wurtzite ZnTe (#186), gold dopant on a zinc site (Au_Zn), 1-in-18 replacement
functional: DFT-r2SCAN
a: 4.313 Å
cell parameter along the c axis: 7.112 Å
average nearest-neighbor distance at the 4-coordinate dopant site: 2.710 Å
volumetric strain based on volume per atom: 0.172 %

Cu3Ag5 (#166), magnesium dopant on a silver site (Mg_Ag) (site 2 of 3), 1-in-20 replacement
functional: DFT-r2SCAN
a: 2.816 Å
cell parameter along the c axis: 53.34 Å
average nearest-neighbor distance at the 12-coordinate dopant site: 2.866 Å
volumetric strain based on volume per atom: 0.071 %

Ga6Al2NP7 (Cm)
functional: DFT-r2SCAN
a: 6.566 Å
lattice parameter b: 3.790 Å
cell parameter along the c axis: 24.80 Å

HgS (#62)
functional: r2SCAN+D3(BJ)
a: 7.236 Å
lattice parameter b: 6.407 Å
cell parameter along the c axis: 4.266 Å
volumetric mass density: 7.814 g/cm^3
mean nearest-neighbor separation: 2.375 Å
avg. distance from S to its 2 NNs: 2.377 Å
experiment: HgS (phase not stated): density = 8.1 g/cm³

SnS2 (#141)
functional: DFT-r2SCAN
a: 7.382 Å
cell parameter along the c axis: 10.43 Å

Ti2Hf3S5Se5 (#8)
functional: r2SCAN+D3(BJ)
a: 13.70 Å
lattice parameter b: 3.613 Å
cell parameter along the c axis: 13.80 Å
volumetric mass density: 5.773 g/cm^3
mean nearest-neighbor separation: 2.509 Å
β (conventional cell): 91.82 deg

ZrS2 (#186), chlorine dopant on a sulfur site (Cl_S) (site 1 of 2), 1-in-16 replacement
functional: r2SCAN+D3(BJ)
a: 3.664 Å
cell parameter along the c axis: 11.85 Å
average nearest-neighbor distance at the 3-coordinate dopant site: 2.682 Å
volumetric strain based on volume per atom: -0.236 %

CuBaO6I (#149), sulfur dopant on an oxygen site (S_O), 16.7% S doping
functional: DFT-r2SCAN
a: 5.329 Å
cell parameter along the c axis: 5.984 Å
average nearest-neighbor distance at the 2-coordinate dopant site: 2.353 Å
volumetric strain based on volume per atom: 9.411 %

Al3Ti (#139), hafnium dopant on a titanium site (Hf_Ti) (site 1 of 2), 12.5% Hf doping
functional: DFT-r2SCAN
a: 3.863 Å
cell parameter along the c axis: 33.78 Å
average nearest-neighbor distance at the 12-coordinate dopant site: 2.832 Å
volumetric strain based on volume per atom: 1.172 %

Pt2ZrS2Se4 (#8)
functional: HSE06+D3
a: 18.30 Å
lattice parameter b: 3.664 Å
cell parameter along the c axis: 5.888 Å
volumetric mass density: 7.246 g/cm^3
mean nearest-neighbor separation: 2.468 Å
β (conventional cell): 90.90 deg

BiInTe (#62), antimony dopant on a tellurium site (Sb_Te), 6.25% Sb doping
functional: DFT-r2SCAN
a: 17.45 Å
lattice parameter b: 4.422 Å
cell parameter along the c axis: 5.640 Å
average nearest-neighbor distance at the 3-coordinate dopant site: 2.836 Å
volumetric strain based on volume per atom: 0.472 %

VZr2Hf2S10 (#156), arsenic dopant on a sulfur site (As_S) (site 2 of 10), 1-in-30 replacement
functional: r2SCAN+D3(BJ)
a: 3.594 Å
cell parameter along the c axis: 28.75 Å
average nearest-neighbor distance at the 3-coordinate dopant site: 2.667 Å
volumetric strain based on volume per atom: -0.441 %